L12 Au$_{3}$Cu (biaxial ε$_{∥}$ = +0.5%, (001) plane) was studied in EAM (force field), where its energy relative to the unstrained cell equals 0.259 meV/atom and its mean in-plane stress, positive in tension equals 0.520 GPa. Within revPBE+D3(BJ), rutile germanium dioxide (biaxial ε$_{∥}$ = +2%, (100) plane) is found to have an energy relative to the unstrained cell of 8.611 meV/atom and a mean in-plane stress, positive in tension of 7.328 GPa. TaNbO5 (C2/m) (-1.2% uniaxial strain along [010]) was studied in SevenNet-l3i5+D3(BJ) (machine-learned potential), where its energy relative to the unstrained cell equals 3.021 meV/atom and its uniaxial stress, positive in tension equals -4.864 GPa. Within PBEsol, TaO2F (P42/mmc) (-1.6% biaxial strain in the (100) plane) is found to have an energy relative to the unstrained cell of 15.43 meV/atom and a mean in-plane stress, positive in tension of -10.19 GPa. Within PBE+rVV10L, wurtzite zinc selenide (biaxial ε$_{∥}$ = +2%, (0001) plane) (remark: doubtful: it includes the strain energy of another functional's geometry) is found to have an energy relative to the unstrained cell of -2.917 meV/atom. RhPt (P4/mmm) (+1.6% biaxial strain in the (110) plane, other dimensions held) was studied in CHGNet 0.3.0 (machine-learned potential), where its energy relative to the unstrained cell equals 10.55 meV/atom and its mean in-plane stress, positive in tension equals 6.531 GPa. Within revPBE+D3(BJ), AlCl₃ (aluminum chloride) (C2/m) (biaxially strained by -2% in the (001) plane) is found to have an energy relative to the unstrained cell of 5.925 meV/atom and a mean in-plane stress, positive in tension of -2.317 GPa. Within BLYP, ordered Hg$_{0.5}$Mg$_{0.5}$S (P3m1) (-1% axial strain in the [0001] direction) is found to have an energy relative to the unstrained cell of 0.538 meV/atom and a uniaxial stress, positive in tension of -0.635 GPa. Within PET-MAD-S 1.6 (machine-learned potential), NbP (niobium phosphide) (I4$_{1}$md) (biaxial ε$_{∥}$ = -1.5%, (110) plane) is found to have an energy relative to the unstrained cell of 8.983 meV/atom and a mean in-plane stress, positive in tension of -6.087 GPa. Within SevenNet-l3i5 (machine-learned potential), Fe$_{5}$Co$_{4}$Pt$_{2}$Ni$_{3}$ (P4mm) (-1.5% axial strain in the [001] direction) (remark: doubtful: it relaxed to a cell whose proportions differ from the given one's by over 8%) is found to have an energy relative to the unstrained cell of 0.297 meV/atom and a uniaxial stress, positive in tension of -0.402 GPa. Within MACE-MPA-0+D3(BJ) (machine-learned potential), wurtzite AlN (P63mc) (+3.6% shear strain between [0001] and [1-100]) is found to have an energy relative to the unstrained cell of 4.470 meV/atom and a shear stress of 3.821 GPa. Within PET-OMAD-S (machine-learned potential), CdZnSi$_{2}$O$_{6}$ (R3) (+1.5% axial strain in the [1$\bar{1}$00] direction) is found to have an energy relative to the unstrained cell of 1.871 meV/atom and a uniaxial stress, positive in tension of 4.118 GPa. Within PET-OMAD-S (machine-learned potential), ScTaMo$_{2}$ (P2/m) (biaxial ε$_{∥}$ = +1%, (001) plane) is found to have an energy relative to the unstrained cell of 2.477 meV/atom and a mean in-plane stress, positive in tension of 2.270 GPa. 1T-tin diselenide (P$\bar{3}$m1) (-3% axial strain in the [1$\bar{1}$00] direction) was studied in SevenNet-0+D3(BJ) (machine-learned potential), where its energy relative to the unstrained cell equals 4.217 meV/atom and its uniaxial stress, positive in tension equals -1.620 GPa. Within PET-MAD-S 1.6 (machine-learned potential), Ga$_{3}$AlN$_{2}$P$_{2}$ (Cm) (+0.75% shear deformation between [010] and [100]) is found to have an energy relative to the unstrained cell of 0.108 meV/atom and a shear stress of 0.329 GPa. A sheet of HfPtS2Te2 (+3% uniaxial strain in its plane, at right angles to a shortest lattice vector, other dimensions held) was studied in PET-MAD-S 1.6 (machine-learned potential), where its energy relative to the unstrained cell equals 4.608 meV/atom and its uniaxial stress, positive in tension equals 1.234 N/m. RbNa$_{5}$S$_{6}$ (Amm2) ((010) plane strained biaxially by +3%, remaining dimensions unchanged) was studied in PET-OMat-S+D3(BJ) (machine-learned potential), where its energy relative to the unstrained cell equals 7.220 meV/atom and its mean in-plane stress, positive in tension equals 1.469 GPa. Within optB88-vdW, wurtzite GaN (P63mc) (-1.2% uniaxial strain along [1-100]) is found to have an energy relative to the unstrained cell of 1.446 meV/atom and a uniaxial stress, positive in tension of -3.332 GPa. Ta3NiSi4 (Pm) (-1.5% biaxial strain in the (001) plane) was studied in PET-OMAD-S (machine-learned potential), where its energy relative to the unstrained cell equals 6.118 meV/atom and its mean in-plane stress, positive in tension equals -4.175 GPa. Na2HgO2 (I4/mmm) (+1.2% shear strain between [100] and [001]) was studied in LDA, where its energy relative to the unstrained cell equals -0.012 meV/atom and its shear stress equals 0.092 GPa. Pb3Si5 (Amm2) (+2.4% shear strain between [001] and [010]) was studied in PET-OMAD-S (machine-learned potential), where its energy relative to the unstrained cell equals 0.928 meV/atom and its shear stress equals 0.534 GPa. PtNiGeSi (Pm) (+2% biaxial strain in the (100) plane, other dimensions held) was studied in PBEsol (remark: doubtful), where its energy relative to the unstrained cell equals 12.17 meV/atom. KScO$_{2}$ (R$\bar{3}$m) (biaxial ε$_{∥}$ = -0.8%, (0001) plane) was studied in MACE-MPA-0 (machine-learned potential), where its energy relative to the unstrained cell equals 1.611 meV/atom and its mean in-plane stress, positive in tension equals -2.303 GPa. An isolated sheet of NbSe$_{2}$ (niobium diselenide) (strained -2.4% along both in-plane axes) was studied in SevenNet-0 (machine-learned potential), where its energy relative to the unstrained cell equals 12.46 meV/atom and its mean in-plane stress, positive in tension equals -2.400 N/m. ordered Ga$_{0.5}$Al$_{0.5}$P (P3m1) (+1% axial strain in the [1$\bar{1}$00] direction) was studied in GFN1-xTB (tight binding), where its energy relative to the unstrained cell equals 0.695 meV/atom and its uniaxial stress, positive in tension equals 1.022 GPa. Ag$_{5}$Ti$_{2}$F$_{13}$ (C2/m) ((001) plane strained biaxially by +1.5%, remaining dimensions unchanged) was studied in PBEsol, where its energy relative to the unstrained cell equals 2.602 meV/atom and its mean in-plane stress, positive in tension equals 2.062 GPa. CoNiSi$_{4}$ (R$\bar{3}$m) (biaxial ε$_{∥}$ = +0.5%, (10$\bar{1}$0) plane) was studied in SevenNet-l3i5 (machine-learned potential), where its energy relative to the unstrained cell equals 0.353 meV/atom and its mean in-plane stress, positive in tension equals 0.886 GPa. Ta$_{2}$NbWCo$_{12}$ (I4/mmm) (biaxial ε$_{∥}$ = +1.6%, (001) plane) was studied in PET-OMAD-S (machine-learned potential), where its energy relative to the unstrained cell equals 6.942 meV/atom and its mean in-plane stress, positive in tension equals 6.070 GPa. LuScTaNbO$_{8}$ (P2) (biaxial ε$_{∥}$ = +1.5%, (010) plane) was studied in SevenNet-l3i5+D3(BJ) (machine-learned potential), where its energy relative to the unstrained cell equals 5.033 meV/atom and its mean in-plane stress, positive in tension equals 4.417 GPa. Within MACE-MPA-0+D3(BJ) (machine-learned potential), BaSrTi$_{2}$O$_{6}$ (BST50) (Cm) (biaxial ε$_{∥}$ = +1%, (001) plane) is found to have an energy relative to the unstrained cell of 1.187 meV/atom and a mean in-plane stress, positive in tension of 1.639 GPa. Within MACE-MPA-0 (machine-learned potential), cubic spinel CuRh$_{2}$O$_{4}$ (biaxial ε$_{∥}$ = +0.5%, (001) plane) is found to have an energy relative to the unstrained cell of 0.142 meV/atom and a mean in-plane stress, positive in tension of 0.405 GPa. Within PBEsol, Sn3GeO8 (I-42m) (-2.4% biaxial strain in the (001) plane) is found to have an energy relative to the unstrained cell of 16.72 meV/atom and a mean in-plane stress, positive in tension of -10.40 GPa.